formula	method	binding energy Eb [eV]
HfO2:Zr (6 nm, uncomplexed Zr) on SiO2 (1.25 nm)	HSE06	0.000